Crystal  Space group  Case  measured  Method  Calculated bandgap energy [eV]
rhombohedral Rb₃SbF₆  R3  +2% isotropic strain within the (0001) plane  -  LDA  4.29
monoclinic Bi₅GeS₅  C2/m  -  -  LDA (VWN)  0.00
BaCaMg4As4  Cmmm  -  -  CAM-B3LYP  3.45
monoclinic K₂NiPbO₄  P2/m  AFM, alternating (001) planes  -  HSE06  2.38
Heusler VNi₂Al  -  -  band gap 0 eV (Heusler, a metal, no gap)  HSE12s  0.00
monoclinic PtNi₃Ge₄  Pm  uniaxial [010] strain of +4.5%, laterally clamped  -  PBEsol  0.00
orthorhombic LaY₂O₄  Cmcm  at the lattice parameters of LaSc₂O₄  -  PBEsol  0.00
Heusler TiCu₂Al  -  +2.4% isotropic strain within the (111) plane  -  HSE03  0.00
SrMnIn3  Pm-3m  -  -  HSE06  0.00
rhombohedral Sn₂BiNbO₆  R3  under uniaxial strain of +4.5% in the [112̄0] direction  -  r2SCAN+rVV10  2.05
orthorhombic W₃MoO₁₂  Pmmm  +0.8% isotropic strain within the (010) plane  -  HSE06@PBE  1.92
rhombohedral Sc₄RhCo₂Hg  R3̄m  +1.2% isotropic strain within the (0001) plane  -  HSE06  0.00